* rhombohedral InSc₂S (R3m, #160): r2SCAN meta-GGA length of lattice vector a 3.555 angstrom, c-axis length 23.10 angstrom, density ρ 4.665 g cm⁻³, mean NN distance 2.682 angstrom, shortest bond length from In to its first coordination sphere 3.118 angstrom, maximum distance from In to its first-shell neighbors 3.125 angstrom